First-principles data

Calculations on a (001) film of Sc2NiAl4Si2 (about 9 Å thick (on the ordered crystal's own axes), with Hf for the outermost Sc) with DFT-PBEsol yield an average distance from each atom to its closest neighbor of 2.570 Å, a separation of the outermost nuclei along the surface normal of 6.744 Å and a nearest-neighbor distance between a substituted site and the rest of the film of 2.786 Å. Calculations on the (110) monoclinic Ag₂V₂TiS₆ surface (space group C2/m, No. 12) (9.5 Å film) with DFT (r2SCAN) yield an average distance from each atom to its closest neighbor of 2.288 Å, a film thickness measured between the outermost atomic centers of 9.107 Å and a shortest interatomic distance of 2.161 Å. Calculations on the (100) orthorhombic YScNi₂Zn surface (space group Imm2, No. 44) (10.3 Å film) with DFT (r2SCAN) yield an average distance from each atom to its closest neighbor of 2.502 Å, a film thickness measured between the outermost atomic centers of 8.587 Å and a shortest interatomic distance of 2.312 Å. Calculations on the (100) tetragonal SrIn₈ surface (space group I4/mmm, No. 139) (14.7 Å film) with DFT (r2SCAN) yield an average distance from each atom to its closest neighbor of 3.080 Å, a film thickness measured between the outermost atomic centers of 13.26 Å and a shortest interatomic distance of 2.957 Å. With DFT (r2SCAN), we obtain for the (110) cubic Sc₂RuCo surface (space group Fm3̄m, No. 225) (11.0 Å film) an average distance from each atom to its closest neighbor of 2.662 Å, a film thickness measured between the outermost atomic centers of 8.881 Å and a shortest interatomic distance of 2.582 Å. With hybrid DFT (HSE06), we obtain for the (010) surface of monoclinic lithium orthotantalate (Li₃TaO₄) (space group C2/m, No. 12) (4.6 Å film) an average distance from each atom to its closest neighbor of 1.866 Å, a film thickness measured between the outermost atomic centers of 4.529 Å and a shortest interatomic distance of 1.778 Å. With DFT (r2SCAN), we obtain for the (101̄0) hexagonal Mg₃Ir₂CuIn₃ surface (space group P6̄2m, No. 189) (13.2 Å film) an average distance from each atom to its closest neighbor of 2.699 Å, a film thickness measured between the outermost atomic centers of 11.74 Å and a shortest interatomic distance of 2.648 Å. With DFT (r2SCAN), we obtain for the (100) tetragonal Sc₃Pd₂ surface (space group P4/mbm, No. 127) (7.3 Å film) an average distance from each atom to its closest neighbor of 2.692 Å, a film thickness measured between the outermost atomic centers of 5.833 Å and a shortest interatomic distance of 2.650 Å. With DFT-PBEsol, we obtain for a film, in (100) orientation, of Ba₂As (about 10 Å thick, with Ca for the outermost Ba) an average distance from each atom to its closest neighbor of 3.253 Å, a separation of the outermost nuclei along the surface normal of 8.527 Å and a nearest-neighbor distance between a substituted site and the rest of the film of 3.239 Å. Calculations on the (010) orthorhombic IrNi₅ surface (space group Amm2, No. 38) (6.4 Å film) with DFT (r2SCAN) yield an average distance from each atom to its closest neighbor of 2.400 Å, a film thickness measured between the outermost atomic centers of 5.075 Å and a shortest interatomic distance of 2.362 Å. With DFT-PBEsol, we obtain for the (101) tetragonal SmB₂C₂ surface (space group P4/mbm, No. 127) (6.1 Å film) an average distance from each atom to its closest neighbor of 1.687 Å, a film thickness measured between the outermost atomic centers of 4.917 Å and a shortest interatomic distance of 1.455 Å. Calculations on the (010) orthorhombic Ag₂SnSe₂Te surface (space group Cmc2₁, No. 36) (11.3 Å film) with hybrid DFT (HSE06) yield an average distance from each atom to its closest neighbor of 2.585 Å, a film thickness measured between the outermost atomic centers of 9.556 Å and a shortest interatomic distance of 2.485 Å.